DFT results

compound & symmetry & case & theory & adsorption energy of F by r2SCAN [eV] \\
\hline
V2Fe3Pt3 & Pmmm & (112) surface & r2SCAN meta-GGA & -1.468 \\